nickel subsulphide, thin (10-11)-oriented layer, ca. 8 Å thick by DFT-LDA → density of states within about 0.2 eV of the Fermi level 0.593 states/eV per atom
ruthenium aluminide, thin (110)-oriented layer, roughly 11 Å in thickness, outermost Al sites occupied by Ti by r2SCAN+SOC → density of states within about 0.2 eV of the Fermi level 0.677 states/eV per atom